DFT results

[r²SCAN] a-GaZnO (Ga:Zn = 1:1), Ga atom (bonded to 4 O at 1.83 to 1.86 Å), melt-quench model no. 7, without defects (remark: such values missed their lab check; a learned potential made the glass): ⁷¹Ga QCC (C_Q) = -8.0 MHz, η (EFG) = 0.57
[optB88-vdW//rev-vdW-DF2] step H2* + O* → OH* + H* on Ru(10-15) with a preadsorbed O coverage of 8.9 nm⁻², periodic surface cell of 1.35 square nanometres (remark: not checked against measurements; the layer rearranges into a higher form than its reference, and a lower one may exist; the search may have missed a lower arrangement of the layer): reaction energy at infinite separation of the adsorbed species = -0.71 eV
[r2SCAN+rVV10] bare monoclinic ZrO2(-111), reaction N2H4 → NHNH2* + H* (dissociative adsorption), 1.33 nm² cell (remark: charges from the smooth valence density): total Bader charge of the atoms that came from the gas, at the transition state = 0.12 e, Bader net charge of the atoms supplied by the gas, with the products adsorbed = 0.16 e
[transition-state theory on r2SCAN+rVV10] Bi adatom on bare AlN(10-10) (remark: this method missed its lab check on barriers; assumes that the spin changes freely along the path): jump rate per path along the easiest diffusion direction at 25 °C = 470 s⁻¹, jump rate per path along the easiest diffusion direction at 100 °C = 38000 s⁻¹, jump rate per path along the easiest diffusion direction at 250 °C = 5.9e+06 s⁻¹, jump rate per path along the easiest diffusion direction at 400 °C = 9.5e+07 s⁻¹
[rev-vdW-DF2] elementary step SiH4(ads) + I(ads) → SiH3(ads) + HI(ads) on Si-terminated NbSi2(10-12) at a precoverage of 5.2 I nm⁻², periodic surface cell of 1.53 square nanometres (remark: this method missed its lab check on clean surfaces' barriers; the barrier may be too high, as the path starts above the reactants' lowest state; the layer rearranges into a higher form than its reference, and a lower one may exist): change in transition-state energy from the clean surface, with both energies relative to the gas = 1.38 eV
[PBEsol] diffusion of the O interstitial or interstitialcy along the (11-22) twin boundary in WC-type TaN (remark: not checked against measurements): defect segregation energy, E_seg, from the TaN bulk to the boundary (negative for attraction) = -3.89 eV
[RPBE] diffusion of the interstitial O along the coincidence interface of tetragonal MoSi2(110) with Ru(0001), matched at 7:19 surface cells, rotated by 4.2°, Ru strained by 1.6% and 1.3% (remark: the same calculation in r2SCAN missed its lab check; an idealized interface): migration energy along [-111] = 1.19 eV, migration energy barrier for the in-plane direction perpendicular to [-111] = 1.19 eV, lowest-direction migration energy relative to bulk = 0.37 eV, migration barrier in the easiest direction minus the bulk's, plus the segregation energy = -1.16 eV
[PBE0-D3(BJ)/SMD//B3LYP-D4] the aqueous oxidation of the Si-H bond of SiH2(GeH3)-H (a cluster model of SiGe) by peracetic acid with HF, 3 further explicit waters, etchant at 1 mol/L, its parts already together, multistep oxidation (remark: this method missed its lab check): Gibbs free energy of the reactant complex relative to the separated reactants at 25 °C = 23.8 kJ/mol, Gibbs energy of the addition intermediate at 25 °C measured from the isolated reactants = 94.9 kJ/mol, relative Gibbs energy of TS2 at 25 °C (forming H–O, breaking Si–H and O–O, separated reactants = 0) = 121.3 kJ/mol, Gibbs free energy of the product complex relative to the separated reactants at 25 °C = -393.4 kJ/mol
[r2SCAN+rVV10] OH-terminated α-cristobalite SiO2(101) with 4.9 single Si-OH groups per nm², band of the Si-O stretch of O bonded to Hf and Si (mixed with the Hf-O stretch of O bonded to Hf and Si; one mode per cell) at the reacting site before the step O-HfBr3* + NH3 → O-HfBr2(NH2)* + HBr (earlier: HfBr4 binds at O-H and loses Br as HBr), slab model with a cell area of 1.6 nm² (remark: not checked against measurements): IIR per cell (E ⊥ surface) = 390 km/mol
[HISS] interstitial oxygen in amorphous indium gallium zinc oxide (In:Ga:Zn = 3:2:1), site whose relaxed q = 0 state is a peroxy group, bonds in Å: first O to Ga 1.88 and In 2.26, second O to In 2.10 and 2.24 (remark: a learned potential made the glass; not checked against measurements, and a related check on crystals missed; a single hole may be bound too weakly; one site in one model): correlation energy U = -1.90 eV
[r2SCAN+rVV10] fluorinated wurtzite ZnO(10-10) with 11.9 F/nm², ligand transfer F* + Al(CH3)2(OCH3) → OCH3* + AlF(CH3)2, which hands OCH3 to a top Zn atom (originally bonded to 4 F and 1 O), in-plane supercell area: 1.34 nm2 (remark: this method missed its lab check on barriers; a higher saddle may lie on the way; a lower path may exist; other bonds change too; the surface is metastable, as it has a lower form): barrier for the reverse step, starting from the adsorbed products = 1.28 eV, overall barrier height with desorption, max(Ej − Ei) for state j after state i = 1.84 eV
[HISS] Si2N2O (disilicon dinitride oxide) (Cmc21, no. 36), Co_Si defect, spin magnetic moments of 6 and 5 μB in charge states +1 and 0, respectively (remark: such values missed their lab check): vertical emission energy for recombination of a conduction band electron with the defect in charge state +1 = 5.73 eV, vertical optical ionization energy, hole to the valence band, initial charge state +1 = 1.70 eV
[RPBE//rev-vdW-DF2] SiI3CH2CHCH2(ads) on CoSi2(110) with Co/Si termination (remark: the same calculation in rev-vdW-DF2 missed its lab check): adsorption energy ΔE_ads (exothermic negative) = 0.01 eV, ΔEf [CH4(g)/SiH4(g)/HI(g)/H2(g) reference] = 1.49 eV
[rev-vdW-DF2] clean Si0.75Ge0.25(001)-(2×1) surface, band of the scissor of AsH2 bonded to Si (one mode per cell) at the reacting site after the step AsH3(g) → AsH2* + H* (at the two atoms of one dimer (bare Si and bare Si)), slab model with a cell area of 2.4 nm² (remark: not checked against measurements; the product may have lower forms): IIR per cell (E ⊥ surface) = 0.6 km/mol
[r²SCAN] amorphous In-Ga-Zn oxide (In:Ga:Zn = 2:1:2), O atom (bonded to 2 In, 1 Ga and 1 Zn; 3.53 Å from the defect) at interstitial H (charge -1; as a hydroxyl; nearest metals Zn at 2.6 Å, Zn at 2.7 Å, In at 2.7 Å, Ga at 3.0 Å and Zn at 3.2 Å) (remark: such values missed their lab check; a learned potential made the glass; it may ionize in a larger cell; metals trap two of the electrons, and in HSE06 such forms are almost never as stable as charge +1; includes a lasting rearrangement of the glass): ¹⁷O quadrupolar coupling constant C_Q = -2.92 MHz, η (EFG) = 0.20
[r2SCAN on r2SCAN+rVV10 geometries] phosphorus-doped 2H-MoSe2 (P63/mmc) at a doping level of 3.2×10²⁰ atoms/cm³ (1% Se-site substitution), layered crystal in bulk form, neutral dopant superlattice, r2SCAN+rVV10 cell parameters of the undoped host, SOC excluded (remark: the same calculation in HSE06 missed its lab check): c-axis optical mass m*_opt (undoped host, rigid bands, same hole concentration) = 1.24 m_0, conductivity effective mass perpendicular to c for the undoped host with rigid bands at the same hole concentration = 0.864 m_0
[r²SCAN] Ca segregant at the coincidence interface between Cu(111) and β-Si3N4(0001), solute at its lowest-energy site, one per 0.50 nm², with Si3N4 strained -0.3% and -0.3% to fit a 9:1 surface-cell match at 0° rotation (remark: an idealized interface, with no sites tried inside the Si3N4): distance between the calcium solute and its closest nitrogen neighbor = 2.31 angstrom, distance between the calcium solute and its closest copper neighbor = 2.65 angstrom, distance between the calcium solute and its closest silicon neighbor = 2.95 angstrom, q_Bader of the Ca solute = 1.38 e, V_Voronoi of the Ca solute = 15.1 Å^3
[RPBE//r2SCAN+rVV10] FeCl2(10-14) facet, reaction Fe(CH3CN)* + CH3CN(g) → Fe(CH3CN)2* at a top Fe atom (originally bonded to 5 Cl), in-plane supercell area: 1.50 nm2 (remark: not checked against measurements; its electronic state is in doubt): reaction energy of the ligand uptake step = -0.18 eV
[rev-vdW-DF2] H2* → 2 H* on Al-terminated Al3Ta(110) at 6.5 I nm⁻² precoverage, periodic surface cell of 1.4 square nanometres (remark: this method missed its lab check on clean surfaces' barriers; the surface itself rearranges; the layer rearranges into a lower form than its reference; the layer has a lower arrangement that the search missed; the layer rearranges into a higher form than its reference, and a lower one may exist; the saddle is mainly another motion than the bond's breaking): ETS − E(separately adsorbed products) = 1.07 eV
[PBE0-D3(BJ)/SMD//B3LYP-D4] hydrolysis of the Si-Si bond in Si(SiH3)(OH)2-SiH3 (a cluster model of silicon) in aqueous solution, in water alone, 1 additional explicit solvent water, associative mechanism (remark: this method missed its lab check; the change with temperature is unreliable): log₁₀(k_TST/s⁻¹) per bond (pure H₂O, 80 °C) = -4.7, log₁₀(k_TST/s⁻¹) per bond (pure H₂O, 160 °C) = -2.7
[HSE06-D3(BJ)] β-Si3N4(0001) surface terminated with 6.0 NH2 and 6.0 NH per nm², band of the antisymmetric N-H stretch of weakly hydrogen-bonded NH2 bonded to Si (3 modes per cell) at the reacting site before the step N-H* + RuCp2 → N-Ru(C5H5)* + CpH, slab model with a cell area of 1.5 nm² (remark: not checked against measurements): IIR per cell (E ⊥ surface) = 16 km/mol
[HSE06 ΔSCF on r2SCAN geometries] a-InGaO (In:Ga = 2:1), Ga atom (neighbours O at 1.87, 1.89, 1.90 and 1.93 Å; H at 1.86 Å; nearest metal In at 3.12 Å; 1.86 Å from the defect) at an O vacancy holding one H (charge -1; as H on metal; the missing O was bonded to 2 In and 1 Ga; nearest metals Ga at 1.9 Å, In at 2.1 Å, In at 2.3 Å, In at 3.2 Å and Ga at 3.3 Å) (remark: not checked against measurements; a learned potential made the glass; metals trap two of the electrons, and in HSE06 such forms are almost never as stable as charge +1; without the cell's charged background, about 0.2 eV higher per unit of positive charge): Ga 2p chemical shift in binding energy, referenced to the average of all Ga sites in the defect-free film = -0.06 eV
[BEEF-vdW on rev-vdW-DF2 geometries] bare rutile TiO2(110), ordered monolayer of the phosphonic acid C11H23O3P (R-PO(OH)2 → RPO3H* + H*, R = undec-10-enyl, H* on a surface anion), 5.23 molecules per nm², 2 per cell (remark: this kind of calculation missed its lab check; sensitive to the slab's thickness; such changes were mostly too negative; not every molecule is bonded to the surface; protons moved, so the layer isn't quite the equation's product): ΔΦ (vacuum level shift, no band bending) = -1.10 eV
[PBEsol on r2SCAN geometries] IrSi (Pnma), Mn migration by the vacancy mechanism, on Ir's site, paired with a vacancy of Ir, axes b < a < c (remark: not checked against measurements): solute–vacancy binding enthalpy at 0 K (positive when the pair is bound) = 0.03 eV
[RPBE] interstitial H at the coincidence interface of Si-terminated CoSi2(111) with β-Si3N4(0001), Γ = 1/0.49 atoms/nm², 4:1 interface supercell, twisted by 0°, Si3N4 lattice strained -1.2% and -1.2% (remark: the same calculation in r2SCAN missed its lab check; an idealized interface, with no sites tried inside the Si3N4; depends on the coverage, as the cell is narrow; the fracture surfaces are metastable; holds only for this coverage, as the guest rebuilds the face; includes a transfer of charge that parted faces wouldn't have): free-surface minus interface segregation energy per solute atom (Rice-Wang, negative = embrittling), with the solute on the Si3N4 fracture surface = -0.74 eV
[PBE0-D3(BJ)//ωB97X-D3(BJ)] gas-phase pre-insertion complex of WCl5 and SiHCl leading to W(SiHCl2)Cl4, multiplicity = 2 (remark: not checked against measurements; strong spin-orbit coupling is left out): ΔH(298 K) relative to separated reactants = -122.9 kJ/mol
[PBEsol on HSE06 geometries] amorphous HfO2 on amorphous In2O3, Al on In's site with added H (charge +3; 4.1 Å into the amorphous In2O3 from the interface; nearest its centre are O at 1.1 Å, Al at 1.6 Å and H at 1.6 Å) in a stack (remark: atoms' shifts narrowly missed their lab check; one small model of the interface; includes a wider rearrangement of the stack): defect-induced initial-state O 1s core-level shift for one atom 1.1 Å from the defect center = 0.59 eV, defect-induced initial-state O 1s core-level shift for one atom 2.1 Å from the defect center = -0.10 eV, defect-induced initial-state O 1s core-level shift for one atom 2.5 Å from the defect center = 1.63 eV, defect-induced initial-state In 3d core-level shift for one atom 2.8 Å from the defect center = 0.46 eV, initial-state O 1s BE shift due to the defect for the atom with the lower of 2 distinct values 2.8 Å from its center = 0.34 eV, defect-induced chemical shift of the oxygen 1s binding energy (initial state, one atom, higher-valued of 2 environments at 2.8 Å from the defect centre) = 0.51 eV
[r²SCAN] Ge at a Σ = 11 (332)[1-10] symmetric tilt GB in body-centred cubic Mo, Mo substitutional site, 0.7 Å off the boundary plane, 1 solute/0.93 nm² (remark: this method missed its lab check): E_seg relative to a substitutional site in bulk Mo (negative if bound) = -0.73 eV
[rev-vdW-DF2] 5-atom Zn nanocluster on the hydroxylated α-Al2O3(0001) surface carrying 15.3 bridging OH per nm², most stable structure located, not reacted with the substrate (remark: the same calculation in r2SCAN+rVV10 missed its lab check): binding energy per atom relative to isolated adatoms (positive = bound) = 0.15 eV, dissociation energy for loss of one atom as an isolated adatom = 0.17 eV, formation energy per metal atom (reference: bulk metal) = 0.78 eV, average energy per atom needed to remove all atoms of the cluster from the surface to vacuum as free atoms = 0.32 eV
[rev-vdW-DF2] reaction Ir(C2H4)2(Cp)* → Ir(C2H4)2* + (Cp)* on Ir(100) (remark: DFT didn't follow the whole path): iridium-carbon distance in the activated complex (bond being broken) = 2.59 angstrom, ν_imag of the transition state (magnitude, slab frozen) = 36 cm^-1, q_ads(TS), net Bader charge = 0.12 e, zero-point energy correction to the forward activation energy = -0.03 eV
[PBE0-D3(BJ)//ωB97X-D3(BJ)] product complex of the gas-phase silylation W((CH3)3CN)2(N(CH3)2)2 + SiH4 → W((CH3)3CN)2(N(CH3)2)(SiH3) + HN(CH3)2, total electron spin 0 (remark: not checked against measurements): ΔH(298 K) relative to separated reactants = -1.3 kJ/mol
[one-shot HSE06 on r2SCAN+rVV10 orbitals and geometries] a free-standing (-111) film of 6 cation layers cut from monoclinic (P21/c) ZrO2, bare, doped with 1 La for Zr and 1 F for O per 44 Å² cell, dopants in the outermost cation layer (remark: not checked against measurements; the k-mesh can miss a band edge): E_vac − E_VBM at the surface closest to the dopants = 6.82 eV, far-side ionization potential (IP) = 7.59 eV, electron affinity Eea of the film face nearer the dopant atoms = 1.75 eV, electron affinity of the far surface = 2.53 eV, calculated bandgap (counting any surface states) = 5.07 eV